ωB97M-V/SMD//B3LYP-D4 gives the second intermediate in the aqueous cleavage of the Si-O bond of Si(OH)2F-OSiH3 (a cluster model of SiO2) by H2SO4 (3 further explicit waters, etchant at 1 mol/L, its parts already together, associative path; at this point: adduct) a Wiberg bond index (WBI) for the Si-O bond to the departing group of 0.37, a q_IAO(central Si) of 1.94 e and an intrinsic atomic orbital (IAO) charge of the departing oxygen of -0.83 e.
ωB97M-V/SMD//B3LYP-D4 gives TS1 of Si(OH)3-OSiF3 + H2O (Si–O scission, H3PO4-assisted, aqueous, SiO2 cluster model) (3 further explicit waters, etchant at 1 mol/L, associative path; at this point: Si-O forms) a Wiberg bond index (WBI) for the Si-O bond to the departing group of 0.59, a q_IAO(central Si) of 1.92 e, an intrinsic atomic orbital (IAO) charge of the departing oxygen of -1.03 e and a Wiberg bond index of the forming Si–O bond of 0.20.
ωB97M-V/SMD//B3LYP-D4 gives the second transition state in the aqueous cleavage of the Si-O bond of Si(OH)3-OSi(OH)3 (a cluster model of SiO2) by water (helped by F⁻) (3 further explicit waters, etchant at 1 mol/L, associative path; at this point: Si-O breaks and H transfer) a Wiberg bond index (WBI) for the Si-O bond to the departing group of 0.40, a q_IAO(central Si) of 1.88 e and an intrinsic atomic orbital (IAO) charge of the departing oxygen of -0.92 e.
ωB97M-V/SMD//B3LYP-D4 gives TS3 for Si–O bond cleavage in Si(OSiH3)F2-OSiH3 (SiO2 cluster model) by aqueous NH2O⁻ (3 further explicit waters, etchant at 1 mol/L, associative path; at this point: Si-O breaks) a Wiberg bond index (WBI) for the Si-O bond to the departing group of 0.10, a q_IAO(central Si) of 1.93 e and an intrinsic atomic orbital (IAO) charge of the departing oxygen of -1.04 e.
ωB97M-V/SMD//B3LYP-D4 gives the third transition state in the aqueous cleavage of the Si-O bond of Si(NHSiH3)(OSiH3)(OH)-OSiH3 (a cluster model of silicon oxynitride) by H3PO4 (3 further explicit waters, etchant at 1 mol/L, associative path; at this point: Si-O breaks) a Wiberg bond index (WBI) for the Si-O bond to the departing group of 0.19, a q_IAO(central Si) of 1.89 e and an intrinsic atomic orbital (IAO) charge of the departing oxygen of -0.86 e.
ωB97M-V/SMD//B3LYP-D4 predicts that the second intermediate in the aqueous cleavage of the Si-O bond of SiF3-OSi(OH)2F (a cluster model of SiO2) by HF2⁻ (3 further explicit waters, etchant at 1 mol/L, associative path; at this point: adduct) has a Wiberg bond index (WBI) for the Si-O bond to the departing group of 0.53, a q_IAO(central Si) of 1.99 e and an intrinsic atomic orbital (IAO) charge of the departing oxygen of -1.04 e.
ωB97M-V/SMD//B3LYP-D4 predicts that the second intermediate in the aqueous cleavage of the Si-O bond of SiF3-OB(OH)3⁻ (a cluster model of borosilicate glass) by H3PO4 (3 further explicit waters, etchant at 1 mol/L, associative path; at this point: adduct) has a Wiberg bond index (WBI) for the Si-O bond to the departing group of 0.47, a q_IAO(central Si) of 2.03 e and an intrinsic atomic orbital (IAO) charge of the departing oxygen of -0.74 e.
ωB97M-V/SMD//B3LYP-D4 predicts that the second transition state in the aqueous cleavage of the Si-O bond of Si(OH)-O at a corner of the cube Si8O12, whose other corners bear H (a cluster model of SiO2) by HF with H3O⁺ (3 further explicit waters, etchant at 1 mol/L, its parts already together, associative path; at this point: H transfer) has a Wiberg bond index (WBI) for the Si-O bond to the departing group of 0.67, a q_IAO(central Si) of 1.90 e and an intrinsic atomic orbital (IAO) charge of the departing oxygen of -0.99 e.
ωB97M-V/SMD//B3LYP-D4 predicts that the third transition state in the aqueous cleavage of the Si-O bond of SiH(OSiH3)2-OSiH3 (a cluster model of hydrogen silsesquioxane) by water (3 further explicit waters, in pure water, associative path; at this point: Si-O breaks and H transfer) has a Wiberg bond index (WBI) for the Si-O bond to the departing group of 0.41, a q_IAO(central Si) of 1.63 e and an intrinsic atomic orbital (IAO) charge of the departing oxygen of -0.91 e.
ωB97M-V/SMD//B3LYP-D4 gives the fourth transition state in the aqueous cleavage of the Si-O bond of Si(OH)3-OAl(OH)3⁻ (a cluster model of a silicate of Al) by HF with H3O⁺ (3 further explicit waters, etchant at 1 mol/L, its parts already together, associative path; at this point: H transfer) a Wiberg bond index (WBI) for the Si-O bond to the departing group of 0.44, a q_IAO(central Si) of 1.93 e and an intrinsic atomic orbital (IAO) charge of the departing oxygen of -0.88 e.
ωB97M-V/SMD//B3LYP-D4 predicts that the second transition state in the aqueous cleavage of the Si-O bond of Si(OH)3-OSn(OH)3 (a cluster model of a silicate of Sn) by water (helped by H3PO4) (3 further explicit waters, etchant at 1 mol/L, associative path; at this point: H transfer) has a Wiberg bond index (WBI) for the Si-O bond to the departing group of 0.66, a q_IAO(central Si) of 1.89 e and an intrinsic atomic orbital (IAO) charge of the departing oxygen of -0.93 e.
ωB97M-V/SMD//B3LYP-D4 gives the first intermediate in the aqueous cleavage of the Si-O bond of SiF-O at a corner of the cube Si8O12, whose other corners bear H (a cluster model of SiO2) by water (3 further explicit waters, in pure water, associative path; at this point: adduct) a Wiberg bond index (WBI) for the Si-O bond to the departing group of 0.68, a q_IAO(central Si) of 1.90 e and an intrinsic atomic orbital (IAO) charge of the departing oxygen of -1.00 e.
ωB97M-V/SMD//B3LYP-D4 gives aqueous-phase Si(CH3)3-OSi(CH3)3 (initial state, bond at the dash not yet attacked) a Wiberg bond index (WBI) for the Si-O bond to the departing group of 0.73, a q_IAO(central Si) of 1.59 e, an intrinsic atomic orbital (IAO) charge of the departing oxygen of -0.99 e, an energy of the highest occupied molecular orbital of -9.890 eV and an E_LUMO (possibly a diffuse state) of 1.028 eV.
ωB97M-V/SMD//B3LYP-D4 predicts that the second intermediate in the aqueous cleavage of the Si-O bond of Si(NH2)(OH)2-OSiH3 (a cluster model of silicon oxynitride) by acid hydrolysis with H3O⁺ (3 further explicit waters, etchant at 1 mol/L, associative path; at this point: adduct) has a Wiberg bond index (WBI) for the Si-O bond to the departing group of 0.68, a q_IAO(central Si) of 1.87 e and an intrinsic atomic orbital (IAO) charge of the departing oxygen of -1.02 e.
ωB97M-V/SMD//B3LYP-D4 gives the intermediate in the aqueous cleavage of the Si-O bond of Si(OH)3-OPO(OH)2 (a cluster model of phosphosilicate glass) by HF (3 further explicit waters, etchant at 1 mol/L, associative path; at this point: adduct) a Wiberg bond index (WBI) for the Si-O bond to the departing group of 0.48, a q_IAO(central Si) of 1.93 e, an intrinsic atomic orbital (IAO) charge of the departing oxygen of -0.99 e and a Wiberg index of the Si–F bond just formed of 0.50.
ωB97M-V/SMD//B3LYP-D4 predicts that the first intermediate in the aqueous cleavage of the Si-O bond of Si(C3H7)(OH)2-OSiH3 (a cluster model of a low-k film or a silane's monolayer) by HF (3 further explicit waters, etchant at 1 mol/L, associative path; at this point: adduct) has a Wiberg bond index (WBI) for the Si-O bond to the departing group of 0.46, a q_IAO(central Si) of 1.80 e, an intrinsic atomic orbital (IAO) charge of the departing oxygen of -0.98 e and a Wiberg index of the Si–F bond just formed of 0.46.
ωB97M-V/SMD//B3LYP-D4 predicts that TS3 for Si–O cleavage by H2SO4 in the SiO2 cluster model Si(OSiH3)2F-OSiH3 in aqueous solution (3 further explicit waters, etchant at 1 mol/L, its parts already together, associative path; at this point: Si-O breaks) has a Wiberg bond index (WBI) for the Si-O bond to the departing group of 0.25, a q_IAO(central Si) of 1.94 e and an intrinsic atomic orbital (IAO) charge of the departing oxygen of -0.84 e.
ωB97M-V/SMD//B3LYP-D4 gives the first transition state in the aqueous cleavage of the Si-O bond of Si(OSiH3)2(NH2)-OSiH3 (a cluster model of silicon oxynitride) by HF with H3O⁺ (3 further explicit waters, etchant at 1 mol/L, its parts already together, associative path; at this point: Si-F forms and 2 H transfers) a Wiberg bond index (WBI) for the Si-O bond to the departing group of 0.77, a q_IAO(central Si) of 1.91 e, an intrinsic atomic orbital (IAO) charge of the departing oxygen of -1.00 e and a Wiberg bond index of the forming Si–F bond of 0.15.
ωB97M-V/SMD//B3LYP-D4 predicts that the first transition state (TS1) for H2F3⁻ attack on Si(OH)3-OSi(OH)3 (a cluster representing SiO2) leading to Si–O bond rupture in water (3 further explicit waters, etchant at 1 mol/L, associative path; at this point: Si-F forms) has a Wiberg bond index (WBI) for the Si-O bond to the departing group of 0.64, a q_IAO(central Si) of 1.92 e, an intrinsic atomic orbital (IAO) charge of the departing oxygen of -1.03 e and a Wiberg bond index of the forming Si–F bond of 0.23.
ωB97M-V/SMD//B3LYP-D4 predicts that the second transition state in the aqueous cleavage of the Si-O bond of SiF3-OSi(OH)3 (a cluster model of SiO2) by HF2⁻ with NH4⁺ (3 further explicit waters, etchant at 1 mol/L, its parts already together, associative path; at this point: Si-F forms and H transfer) has a Wiberg bond index (WBI) for the Si-O bond to the departing group of 0.61, a q_IAO(central Si) of 2.02 e, an intrinsic atomic orbital (IAO) charge of the departing oxygen of -1.02 e and a Wiberg bond index of the forming Si–F bond of 0.10.
ωB97M-V/SMD//B3LYP-D4 gives the second transition state in the aqueous cleavage of the Si-O bond of Si(OH)3-OSiH3 (a cluster model of SiO2) by HO2⁻ (keeping its O-O bond) (3 further explicit waters, etchant at 1 mol/L, associative path; at this point: Si-O breaks) a Wiberg bond index (WBI) for the Si-O bond to the departing group of 0.22, a q_IAO(central Si) of 1.88 e and an intrinsic atomic orbital (IAO) charge of the departing oxygen of -1.05 e.
ωB97M-V/SMD//B3LYP-D4 gives the second transition state in the aqueous cleavage of the Si-O bond of Si(OSiH3)2(NH2)-OSiH3 (a cluster model of silicon oxynitride) by HF2⁻ (3 further explicit waters, etchant at 1 mol/L, associative path; at this point: Si-F forms) a Wiberg bond index (WBI) for the Si-O bond to the departing group of 0.67, a q_IAO(central Si) of 1.88 e, an intrinsic atomic orbital (IAO) charge of the departing oxygen of -1.01 e and a Wiberg bond index of the forming Si–F bond of 0.10.
ωB97M-V/SMD//B3LYP-D4 predicts that the third transition state in the aqueous cleavage of the Si-O bond of SiF3-OSi(OH)2F (a cluster model of SiO2) by water (helped by H3PO4) (3 further explicit waters, etchant at 1 mol/L, associative path; at this point: Si-O breaks and H transfer) has a Wiberg bond index (WBI) for the Si-O bond to the departing group of 0.26, a q_IAO(central Si) of 2.05 e and an intrinsic atomic orbital (IAO) charge of the departing oxygen of -0.89 e.
ωB97M-V/SMD//B3LYP-D4 gives the second transition state in the aqueous cleavage of the Si-O bond of SiF2-O in the ring SiF2O(SiH2O)4 (a cluster model of SiO2) by H3PO4 (3 further explicit waters, etchant at 1 mol/L, associative path; at this point: H transfer) a Wiberg bond index (WBI) for the Si-O bond to the departing group of 0.46, a q_IAO(central Si) of 1.97 e and an intrinsic atomic orbital (IAO) charge of the departing oxygen of -0.91 e.
ωB97M-V/SMD//B3LYP-D4 gives the fifth intermediate in the aqueous cleavage of the Si-O bond of Si(OH)F2-OSiH3 (a cluster model of SiO2) by two HF (3 further explicit waters, etchant at 1 mol/L, its parts already together, associative path; at this point: adduct) a Wiberg bond index (WBI) for the Si-O bond to the departing group of 0.39, a q_IAO(central Si) of 2.00 e and an intrinsic atomic orbital (IAO) charge of the departing oxygen of -0.84 e.
ωB97M-V/SMD//B3LYP-D4 predicts that the first intermediate in the aqueous cleavage of the Si-O bond of Si(OH)3-OSiH3 (a cluster model of SiO2) by water (helped by NH4⁺) (3 further explicit waters, etchant at 1 mol/L, associative path; at this point: adduct) has a Wiberg bond index (WBI) for the Si-O bond to the departing group of 0.57, a q_IAO(central Si) of 1.86 e and an intrinsic atomic orbital (IAO) charge of the departing oxygen of -1.04 e.
ωB97M-V/SMD//B3LYP-D4 gives the second intermediate in the aqueous cleavage of the Si-O bond of Si(OH)3-OHf(OH)3 (a cluster model of a silicate of Hf) by acid hydrolysis with H3O⁺ (3 further explicit waters, etchant at 1 mol/L, associative path; at this point: adduct) a Wiberg bond index (WBI) for the Si-O bond to the departing group of 0.44, a q_IAO(central Si) of 1.88 e and an intrinsic atomic orbital (IAO) charge of the departing oxygen of -0.82 e.
ωB97M-V/SMD//B3LYP-D4 predicts that the third transition state in the aqueous cleavage of the Si-O bond of Si(OH)3-OSn(OH)3 (a cluster model of a silicate of Sn) by acid hydrolysis with H3O⁺ (3 further explicit waters, etchant at 1 mol/L, associative path; at this point: Si-O breaks) has a Wiberg bond index (WBI) for the Si-O bond to the departing group of 0.24, a q_IAO(central Si) of 1.91 e and an intrinsic atomic orbital (IAO) charge of the departing oxygen of -0.86 e.
ωB97M-V/SMD//B3LYP-D4 predicts that the third transition state in the aqueous cleavage of the Si-O bond of Si(OH)3-OSiH3 (a cluster model of SiO2) by water (helped by NH4⁺) (3 further explicit waters, etchant at 1 mol/L, associative path; at this point: Si-O breaks) has a Wiberg bond index (WBI) for the Si-O bond to the departing group of 0.24, a q_IAO(central Si) of 1.90 e and an intrinsic atomic orbital (IAO) charge of the departing oxygen of -0.86 e.
ωB97M-V/SMD//B3LYP-D4 gives the second activated complex formed when an aqueous H2F3⁻ ion cleaves the silicon–oxygen bond of the SiO2 model compound Si(OSiH3)2(OH)-OSiH3 (3 further explicit waters, etchant at 1 mol/L, associative path; at this point: H transfer) a Wiberg bond index (WBI) for the Si-O bond to the departing group of 0.42, a q_IAO(central Si) of 1.90 e and an intrinsic atomic orbital (IAO) charge of the departing oxygen of -0.90 e.
ωB97M-V/SMD//B3LYP-D4 predicts that the second transition state in the aqueous cleavage of the Si-O bond of SiF3-OB(OH)2 (a cluster model of borosilicate glass) by HF with H3O⁺ (3 further explicit waters, etchant at 1 mol/L, its parts already together, associative path; at this point: Si-O forms and H transfer) (remark: a structure keeps a stray imaginary mode) has a Wiberg bond index (WBI) for the Si-O bond to the departing group of 0.44, a q_IAO(central Si) of 2.08 e, an intrinsic atomic orbital (IAO) charge of the departing oxygen of -0.74 e and a Wiberg bond index of the forming Si–O bond of 0.03.
ωB97M-V/SMD//B3LYP-D4 predicts that the third intermediate in the aqueous cleavage of the Si-O bond of Si(OH)F2-OSiH3 (a cluster model of SiO2) by H2F3⁻ (3 further explicit waters, etchant at 1 mol/L, associative path; at this point: adduct) has a Wiberg bond index (WBI) for the Si-O bond to the departing group of 0.46, a q_IAO(central Si) of 1.98 e and an intrinsic atomic orbital (IAO) charge of the departing oxygen of -0.93 e.